{"compound": "Ba1 Ce2 S5 Zn1", "space_group": "I4/mcm", "method": "r²SCAN", "magnetization M [μB per atom]": 0.22}
{"compound": "Mg3Al14O24", "space_group": "Cm", "method": "r²SCAN", "index of refraction (polarization at polar angle 85° from z, azimuth 180° from x)": 1.707, "refractive index for light polarized along the b axis": 1.715, "index of refraction (polarization at polar angle 5° from z, azimuth 0° from x)": 1.716}